Calculated properties

* LiNiO2 (lithium nickel oxide) (space group P21/c): LDA+U+SOC total magnetic moment per atom 0.25 Bohr magnetons per atom
* Mn6GaSn2Si3 (space group Cmmm): DFT (PBEsol) total magnetic moment per atom 0.76 Bohr magnetons per atom
* Fe2MnNi (space group I4/mmm): DFT (PBEsol) (remark: doubtful) total magnetic moment per atom 0.48 Bohr magnetons per atom
* Cr3N2 (space group R-3m): DFT (PBEsol) (remark: doubtful) total magnetic moment per atom 0.08 Bohr magnetons per atom